1. Mg$_2$FeCu$_3$ (R$\bar{3}$m, rhombohedral): PET-OMat-S (machine-learned potential) (remark: not the ground state; without LO-TO splitting) highest-frequency Γ mode without LO–TO splitting 310 1/cm
2. C$_{22}$H$_{14}$N$_2$ (P2$_1$/c, monoclinic), 3 GPa: r2SCAN+D3(BJ) (remark: without LO-TO splitting) highest-frequency Γ mode without LO–TO splitting 3557 1/cm
3. Ag2CaSiSSe3 (Cm): GGA-PBEsol (remark: without LO-TO splitting) highest-frequency Γ mode without LO–TO splitting 486 1/cm
4. TiPt$_6$Sn (P4/mmm, tetragonal): GGA-PBEsol (remark: without LO-TO splitting) highest-frequency Γ mode without LO–TO splitting 237 1/cm
5. CsRbReO$_4$ (I$\bar{4}$, tetragonal): CHGNet 0.3.0+D3(BJ) (machine-learned potential) (remark: without LO-TO splitting) highest-frequency Γ mode without LO–TO splitting 857 1/cm
6. Ag$_6$Cu$_2$Zn (Fmmm, orthorhombic): PET-OMat-S (machine-learned potential) (remark: without LO-TO splitting) highest-frequency Γ mode without LO–TO splitting 172 1/cm
7. CaTa$_7$O$_9$ (P4/mmm, tetragonal): GGA-PBEsol (remark: without LO-TO splitting) highest-frequency Γ mode without LO–TO splitting 715 1/cm
8. Ti$_3$Cu$_2$NiGa$_2$Al (Amm2, orthorhombic): SevenNet-0 (machine-learned potential) (remark: without LO-TO splitting) highest-frequency Γ mode without LO–TO splitting 301 1/cm